Ga2Zr [Cmmm, orthorhombic], (511) surface; r²SCAN; γ_surf: 1.48 J m-2
Ni12Zn6GdNaO32 [Cm, monoclinic]; r2SCAN+U; volume: 10.0 Å³/atom
Mn3P [I-4, tetragonal]; r²SCAN; rigidity modulus: 62 GPa; E-modulus: 147 GPa
Mg2HgZnSe4 [I-42m]; r2SCAN+rVV10; incompressibility: 55 GPa